DFT results

When an O atom (bonded to 1 H at 0.96 Å and 2 Hf at 2.12 to 2.16 Å; bonded to the added H; 0.2 Å into the monoclinic HfO2 from the interface) at an O vacancy with added 2 H (charge +4; 0.1 Å into the amorphous SiO2 from the interface) in a stack of HfO<sub>2</sub> (monoclinic, (001) orientation) on SiO<sub>2</sub> (amorphous) is calculated with HSE06 ΔSCF (remark: atoms' shifts narrowly missed their lab check; one small model of the interface; the passivant doesn't stay bonded at the defect), the O 1s XPS chemical shift from the mean line inside the monoclinic HfO<sub>2</sub> layer of the defect-free stack is 3.38 eV.
We ran HSE on Hg on Sn's site in rutile SnO2 (P42/mnm) (charge -1, spin 1/2, about C2h symmetry, nucleus: Hg with 6 O at 2.14 to 2.31 Å, part of the defect and with the most spin) (remark: the isotropic part lacks core polarization) and found that its Fermi contact hyperfine coupling of ¹⁹⁹Hg is -1667 MHz and its anisotropic ¹⁹⁹Hg hyperfine constant b (A∥ = a + 2b) is -168 MHz.
When an O atom (bonded to 1 In and 3 Zn; 3.96 Å from the defect) at an O vacancy with two H 4.3 Å away (charge 0; as two H on metals; the missing O was bonded to 4 In; the metals nearest to the vacant site are In at 2.2 Å, In at 2.7 Å, In at 2.7 Å, In at 2.9 Å and Zn at 3.0 Å) in amorphous In-Zn-O with In:Zn = 1:2 is calculated with HSE06 on r2SCAN geometries (remark: such values missed their lab check; a learned potential made the glass; includes a lasting rearrangement of the glass), the C_Q(¹⁷O) is 2.08 MHz.
When B on Ga's site next to interstitial N in wurtzite GaN (P63mc) (charge +3, Cs symmetry, atom: the defect's N, with 2 N and 1 B as neighbours) is calculated with r²SCAN, the largest eigenvalue of the on-site force-constant matrix (all other atoms held fixed) is 61.5 eV/Å², the intermediate principal value of the onsite force-constant tensor Φ<sub>ii</sub> (all other atoms clamped) is 44.6 eV/Å² and the smallest eigenvalue of the on-site force-constant matrix with all other atoms held fixed is 21.5 eV/Å².
We ran r2SCAN+rVV10 on the removal of one surface atom as WO2F2(g) on pristine monoclinic WO<sub>3</sub>(001) slab after swapping 3.7 O atoms per nm² for 2 F atoms each (1.08 nm² cell) (remark: not checked against measurements; a rebuilt layer, which a real surface needn't reach; an upper bound) and found that its lowest removal energy found among the sites, with any ligands supplied by the surface is 4.35 eV.
We ran transition-state theory with Eckart tunneling on r2SCAN-D4//ωB97X-D3(BJ) on the gas-phase abstraction Rh(EtCp)(cod) + OH → Rh(cyclo[C(CHCH3)CHCHCHCH])(cod) + H2O (cod: 1,5-cyclooctadiene) (remark: not checked against measurements; overstated, as the saddle lies below the reactants) and found that its log10 k<sub>HPL</sub> at 100 °C (k in cm³/molecule/s) is -9.3, its log10 k<sub>HPL</sub> at 200 °C (k in cm³/molecule/s) is -9.2, its log10 k<sub>HPL</sub> at 300 °C (k in cm³/molecule/s) is -9.2 and its log10 k<sub>HPL</sub> at 400 °C (k in cm³/molecule/s) is -9.2.
We ran r2SCAN on r2SCAN+rVV10 geometries on a slab model of the orthorhombic Pca21 ZrO<sub>2</sub> (001) surface (free-standing, 6 cation layers) (polar axis c, 1×2 cell, with 2 × (OH⁻ added on the positive face and H⁺ added on the negative face), doped with 1 Sn for Zr per 53 Å² cell, dopants in the outermost cation layer at the polarization's negative face) (remark: not checked against measurements; sensitive to the arrangement of H) and found that its change in vacuum-level offset upon doping (positive-polarization face minus negative-polarization face) is 0.00 eV.
We ran HSE06 ΔSCF on r2SCAN+rVV10 geometries on a Ga atom (in C12H31GaN3; bonded to 3 N, and to O of the surface) of reacted Ga(NEt2)3 (turned into C12H31GaN3 (with H from the slab, on O)) on α-cristobalite SiO2(101) with 4.9 single silanols per nm² (coverage 0.61 per nm²) (remark: not checked against measurements; other products may be lower) and found that its core-level Ga 2p3/2 binding-energy shift (relative to Ga bonded to 3 N in gaseous Ga(NEt2)3) is 0.51 eV.
We ran r²SCAN on an O atom (bonded to 4 In; to 5 In without the defect; 2.76 Å from the defect) at an O vacancy holding one H (charge +1; as H on metal; the missing O was bonded to 4 In; nearest metals In at 2.0 Å, In at 2.2 Å, In at 2.3 Å, In at 2.6 Å and In at 3.6 Å) in amorphous In-Ga-O with In:Ga = 2:1 (remark: such values missed their lab check; a learned potential made the glass) and found that its C_Q(¹⁷O) is -2.15 MHz and its EFG tensor asymmetry is 0.30.
When regular Al-O bond near the a-Al<sub>2</sub>O<sub>3</sub>/a-SiO<sub>2</sub> interface (0.1 Å into the amorphous Al2O3 from interface 2, total charge 0, reaction: Al-O + H2 → Al-H + H-O) is calculated with r²SCAN (remark: one path at one site in one model; the bonds that change differ from those named; not checked against measurements), the reaction energy is 0.87 eV.
We ran HSE on barium on the cadmium site (BaCd) in zinc blende CdS and found that its shortest Ba–S bond length, q = +2 is 2.88 angstrom and its off-center displacement of Ba (charge state +2) is 1.47 angstrom.
We ran HISS + one-dimensional multiphonon theory with HSE06 coupling on germanium on the zinc site (GeZn) in zinc blende ZnS (#216) (net spin 1 μB at charge +1 and 0 μB at charge 0) (remark: from an extrapolated curve; other routes probably dominate; such values missed their lab check badly, and real capture can be far faster) and found that its direct multiphonon-emission cross section for conduction-band electron capture at room temperature, q = +1 is 1.1e-18 cm².
We ran r2SCAN with semicore states on an In atom (bonded to 4 O at 2.03 to 2.12 Å) in amorphous In-Zn oxide (In:Zn = 5:1) (defect-free, quenched sample 7) (remark: such values missed their lab check, which had only other elements; a learned potential made the glass) and found that its C_Q(¹¹⁵In) is 347 MHz.
When one impact of a neutral 50 eV Ar atom on bare monoclinic HfO2(-111) (incident at 75° from the normal, on a line that passes 1.67 Å from Hf 0.9 Å below the top and 1.94 Å from O 0.4 Å below the top, slab at 0 K, at the moment of the greatest force on the projectile) is calculated with HSE06 on r2SCAN geometries (remark: not checked against measurements; one trajectory, not a mean), the relative potential energy (reference: substrate at rest, projectile far from the surface) is 5.90 eV.
When solid Ho(C5H4SiMe3)3 (C5H4SiMe3 has SMILES C[Si](C)(C)c1cc[cH-]c1) (molecular crystal, space group Pbca, 8 formula units per primitive cell) is calculated with rev-vdW-DF2, the ρ<sub>calc</sub> is 1.495 g cm⁻³, the shortest unit-cell edge is 8.129 angstrom, the second-largest lattice constant is 22.008 angstrom and the longest lattice parameter is 28.640 angstrom.
When the elementary step CF<sub>3</sub>C(O)<sub>2</sub>CHC(CF<sub>3</sub>)O* + * → CF<sub>3</sub>C(O)<sub>2</sub>CC(CF<sub>3</sub>)O* + H* on Ir(100) is calculated with optB88-vdW//rev-vdW-DF2 (remark: the same calculation in rev-vdW-DF2 missed its lab check), the barrier height from the adsorbed reactant to the transition state is 0.68 eV.
When a shorted MIM capacitor with a wurtzite Al<sub>0.67</sub>Sc<sub>0.33</sub>N(0001) dielectric and Pt(111) electrodes (8 cation planes thick, ordered alloy with zigzag chains of the rarer cation, fcc Pt strained to fit the film, single domain, with 1/3 O added for each outermost cation at its top interface, at the bottom electrode) is calculated with spin-polarized r2SCAN+rVV10 on geometries relaxed without spin (remark: the same calculation in r2SCAN+rVV10 missed its lab check; an interface reacted; includes any change in the interface's bonding), the change in electron Schottky barrier height on polarization reversal (P away from minus toward the electrode) is -0.57 eV.
We ran HSE on Cr on La's site in hexagonal La2O3 (P-3m1) (charge 0, spin 3/2, about Cs symmetry, nucleus: Cr with 4 O at 1.86 to 1.94 Å, part of the defect and with the most spin) (remark: not checked against measurements) and found that its ⁵³Cr quadrupole coupling constant is -23.0 MHz and its asymmetry parameter of the electric-field-gradient (EFG) tensor is 0.48.
When a Ga atom (bonded to 4 O; 2.47 Å from the defect) at interstitial H (charge +1; as a hydroxyl; nearest metals Ga at 2.4 Å, Ga at 2.5 Å, In at 2.5 Å, Ga at 2.7 Å and Ga at 3.3 Å) in amorphous In-Ga-O with In:Ga = 1:5 is calculated with LAK on r2SCAN geometries (remark: such values missed their lab check; a learned potential made the glass), the ⁷¹Ga quadrupole coupling constant (C_Q) is 12.1 MHz.
We ran LC-ωPBE-D3(BJ)/SMD//B3LYP-D4 with no outer waters on the aqueous conversion of [Zn(C10H8N2)(H2O)4]²⁺ (octahedral, singlet, ligand bound by 2 ring N) to [Zn(C10H8N2)(H2O)3]²⁺ (trigonal bipyramidal, singlet, ligand bound by 2 ring N) (balanced by liquid water; ligand, in any protonation state: 2,2′-bipyridine) (remark: not checked against measurements) and found that its change in standard Gibbs free energy at 25 °C is 1.2 kJ mol⁻¹.
When an O atom (bonded to 3 In and 1 Zn; 3.53 Å from the defect) at an O vacancy (charge 0; the missing O was bonded to 3 In and 1 Zn; nearest metals In at 1.6 Å, In at 2.1 Å, In at 2.4 Å, Zn at 2.7 Å and In at 3.7 Å) in amorphous In-Zn oxide (In:Zn = 2:1) is calculated with r²SCAN (remark: not checked against measurements; a learned potential made the glass; it may ionize in a larger cell; with the core hole its sign may differ), the initial-state O 1s core-level binding energy shift relative to the O average in the defect-free film is 0.05 eV and the initial-state chemical shift of the O 1s XPS binding energy from the same atom's defect-free value is -0.10 eV.
When Mg at the coincidence interface of Ru(0001) with Ta-terminated WC-type TaN(0001) (substituting on the most compressed Ru site, one solute atom per 1.01 nm², matched at 16:13 surface cells, rotated by 13.9°, TaN strained by 2.2% and 2.2%) is calculated with r²SCAN (remark: not checked against measurements; an idealized interface, with no sites tried inside the TaN), the impurity segregation energy with respect to the substitutional position in bulk Ru (negative = attractive) is -0.07 eV.
When a pair made of scandium on the silicon site and oxygen on the carbon site (ScSi–OC) in 4H-SiC (4H polytype, charge 0, spin 1/2, on the hexagonal site of C and the quasi-cubic site of Si, about C1 symmetry, nucleus: Sc with 1 O at 2.05 Å and 3 C at 2.11 to 2.15 Å, part of the defect, 3.05 Å from the atom with the most spin) is calculated with PBEsol on HSE06 geometries (remark: transition-metal guests' couplings missed their lab check), the Fermi contact hyperfine coupling of ⁴⁵Sc is 24.8 MHz and the ⁴⁵Sc dipolar hyperfine coupling constant T (A<sub>∥</sub> = a<sub>iso</sub> + 2T) is 12.8 MHz.
We ran ωB97M-V/SMD//B3LYP-D4 on the aqueous SiF<sub>3</sub>-OSi(OH)<sub>3</sub> + OH⁻ reaction (Si–O cleavage, SiO<sub>2</sub> cluster model) (1 further explicit water, etchant at 1 mol/L, an alternative to the lowest path found, associative path) (remark: this method missed its lab check; with so few waters the barrier may be far off) and found that its maximum Gibbs energy rise from the reactants or any minimum to a later transition state at 25 °C is 90.8 kJ mol⁻¹.
When AlMe2(OiPr) adsorbed on Si(100)-(2×1), with one NH2 and one H on each dimer, and every NH2 on the same side of the row (coverage 0.85 per nm², intact) is calculated with r2SCAN+rVV10, the deformation energy of the surface is 0.23 eV, the ΔE<sub>def</sub> of the adsorbate is 0.57 eV, the interaction energy of the deformed adsorbate and surface is -2.37 eV and the nonlocal vdW term of the adsorption energy is -0.40 eV.
When NbC (#225) (in tension along [111], other stresses relaxed) is calculated with r²SCAN (remark: past the first instability in r2SCAN), the min. phonon freq. (12.5% tensile strain, small-supercell q-points, excl. Γ acoustic modes, imaginary if < 0) is -1.29 THz, the min. phonon freq. (15% tensile strain, small-supercell q-points, excl. Γ acoustic modes, imaginary if < 0) is -2.34 THz, the min. phonon freq. (17.5% tensile strain, small-supercell q-points, excl. Γ acoustic modes, imaginary if < 0) is -3.06 THz and the min. phonon freq. (27.5% tensile strain, small-supercell q-points, excl. Γ acoustic modes, imaginary if < 0) is -5.82 THz.
We ran transition-state theory on ωB97M-V//r2SCAN+rVV10 on the reaction (O)2AlMe* + H2O → (O)2Al(OH)* + CH4 (co-reactant's ligand exchange; following O-H* + AlMe3 → O-AlMe2* + CH4 and then O-H* + O-AlMe2* → (O)2AlMe* + CH4; the grafted Al is bonded to two O and one OH of the surface) on hydroxylated α-Al2O3(0001), with 15.3 bridging OH per nm² (1.37 nm² cell) (remark: r2SCAN+rVV10 missed its lab check on barriers) and found that its base-10 logarithm of the per-site rate (s⁻¹, per free site) of barrier crossing from the gas at 1 Torr and 100 °C is -6.5, its base-10 logarithm of the per-site rate (s⁻¹, per free site) of barrier crossing from the gas at 1 Torr and 200 °C is -4.8, its base-10 logarithm of the per-site rate (s⁻¹, per free site) of barrier crossing from the gas at 1 Torr and 300 °C is -3.7, its base-10 logarithm of the per-site rate (s⁻¹, per free site) of barrier crossing from the gas at 1 Torr and 400 °C is -2.8, its log10 k (s⁻¹) for barrier crossing from the adsorbed state, 100 °C is -3.7 and its log10 k (s⁻¹) for barrier crossing from the adsorbed state, 200 °C is -0.4.
We ran r2SCAN with semicore states on an O atom (bonded to 4 Zn at 1.93 to 2.00 Å) in amorphous In-Zn oxide (In:Zn = 1:5) (defect-free, quenched sample 5) (remark: such values missed their lab check; a learned potential made the glass) and found that its C_Q(¹⁷O) is -1.73 MHz.
When [Ge(C<sub>2</sub>H<sub>4</sub>O<sub>2</sub>)(OH)<sub>4</sub>]2− in water (octahedral, singlet, ligand bound by 2 alcohol O; ligand, in any protonation state: ethylene glycol) is calculated with ωB97M-V/SMD//B3LYP-D4 with no outer waters, the IAO partial charge of Ge is 1.61 e, the intrinsic atomic orbital charge on the ethylene glycol ligand is -1.21 e, the mean q<sub>IAO</sub> per OH ligand is -0.60 e and the maximum hydrogen IAO charge is 0.372 e.
We ran r2SCAN ΔSCF on r2SCAN+rVV10 geometries on a surface Ru atom (bonded to O and 9 Ru, and to N of the adsorbate; 0.9 Å below the adsorbate-free surface's top heavy atom; one of 2 alike) beside intact adsorbed Hf(NEtMe)4 on (0001) face of ruthenium with 25% of its hcp hollows filled by oxygen in a 2×2 superstructure (coverage 0.57 per nm²) (remark: its lab check passed, but had no case like this) and found that its Ru 3d5/2 core-level binding energy relative to E<sub>F</sub> (calibrated against one experimental peak) is 280.13 eV, its ΔE<sub>B</sub>(Ru 3d5/2) relative to the substrate line is 0.14 eV, its ΔBE_initial(Ru 3d5/2) vs. substrate peak is 0.14 eV and its final-state contribution to the Ru 3d5/2 core-level shift relative to the substrate peak is 0.00 eV.
When an O atom (bonded to 3 In and 1 Zn; 2.82 Å from the defect) at an O vacancy holding one H (charge +1; as H on metal; the missing O was bonded to 3 In and 1 Ga; nearest metals Ga at 1.9 Å, In at 2.2 Å, In at 2.3 Å, In at 2.7 Å and Zn at 3.0 Å) in amorphous In-Ga-Zn-O (In:Ga:Zn = 3:1:2) is calculated with LAK on r2SCAN geometries (remark: such values missed their lab check; a learned potential made the glass), the C_Q(¹⁷O) is -2.26 MHz.
When GaN (wurtzite), Ca content 25% and Nb content 12.5% of cation sites (stress-free, one quasi-random Ga30Ca12Nb6N48 cell, uniform polarization reversal through the layered hexagonal structure) is calculated with HSE06 on r2SCAN+rVV10 geometries, the calculated E<sub>g</sub> (at the transition state) is 2.0 eV.